Simulation summary

clean W(110) surface, one impact of a neutral 25 eV Xe atom, normal incidence, aimed 0.1 Å from the topmost W atom, impact parameters 0.10 Å to top-layer W and 1.48 Å to W lying 2.1 Å below the top, slab temperature 0 K, depth measured from the topmost host atom (negative above it) by r2SCAN molecular dynamics (remark: one trajectory, not a mean) -> depth of the projectile at t = 76.6 fs -1.79 Å, depth of the projectile at t = 111.5 fs -2.38 Å, depth of the projectile at t = 147.4 fs -3.05 Å, depth of the projectile at t = 183.4 fs -3.74 Å
Si0.5Ge0.5(100)-(2×1), with one Cl on each dimer atom, one impact of a neutral 35 eV Ar atom, incident along the normal, aimed at a point 0.1 Å from the highest Si atom, on a line that passes 0.64 Å from Cl 1.9 Å above the top and 0.10 Å from Si at the top, slab at 0 K, depths below the host's highest atom, negative above it by r2SCAN molecular dynamics (remark: the slab is thin for this impact; one trajectory, not a mean) -> depth of the projectile at t = 35 fs -2.48 Å, depth of the projectile at t = 45.8 fs -2.19 Å, depth of the projectile at t = 113.7 fs -1.67 Å, depth of the projectile at t = 233.3 fs -3.00 Å, depth of the projectile at t = 329.3 fs -4.85 Å, depth of the projectile at t = 395.3 fs -6.69 Å
Si(100)-(2×1):H with one H per dimer Si atom, one impact of a neutral 50 eV Ar atom, incident 75° off normal, on a line 1.61 Å from H 1.4 Å above the top and 0.75 Å from H 1.4 Å above the top, slab at 0 K, depth measured down from the highest host atom, negative above it by r2SCAN molecular dynamics (remark: one trajectory, not a mean) -> depth of the projectile at t = 25.9 fs -3.21 Å, depth of the projectile at t = 30.1 fs -3.05 Å, depth of the projectile at t = 64.7 fs -1.92 Å, depth of the projectile at t = 91.2 fs -1.82 Å, depth of the projectile at t = 96.9 fs -1.90 Å, depth of the projectile at t = 137.1 fs -3.09 Å
one-layer-thick 2D WS₂, one impact of a neutral 25 eV Ar atom, 0° off normal, aimed 0.1 Å from the center of the most open top-layer hollow, initial line of flight 1.73 and 1.87 Å from two top S atoms, T_sub = 0 K, depth w.r.t. the uppermost host atom (+ below, − above) by r2SCAN molecular dynamics (remark: one trajectory, not a mean) -> depth of the projectile at t = 1.2 fs -3.27 Å, depth of the projectile at t = 7.1 fs -2.62 Å, depth of the projectile at t = 13.1 fs -1.97 Å, depth of the projectile at t = 19.3 fs -1.33 Å, depth of the projectile at t = 26.5 fs -0.69 Å, depth of the projectile at t = 39.7 fs 0.04 Å